First-principles data

DFT (LDA) gives MgAl7 in R-3m a density ρ of 2.697 g cm⁻³, a mean nearest-neighbor separation of 2.826 Å, a cell parameter a of 2.846 Å, a c lattice constant of 56.15 Å and an average distance from the Mg site to its 12 nearest neighbors of 2.906 Å.
DFT (PBEsol) predicts that strontium titanate (SrTiO3) in P4mm has an E_f of -3.24 eV per atom. In the lab, SrTiO3 (Pm-3m) shows a formation enthalpy of -1680.7 kJ/mol (298 K).